Calculated properties

α-AlF3(01-12) + 1 AlF3, added Al atom (originally bonded to 5 F) carrying 1 NMe3, in-plane supercell area: 1.92 nm2 by r2SCAN+rVV10 (remark: a state may be metastable) => Bader atomic charge of Al 2.61 e, total Bader charge of the ligands 0.07 e, outward atomic displacement of Al 0.75 Å, bond length from the Al atom to its nearest bonded surface atom 1.80 Å, Nb(Al–surface), remaining 2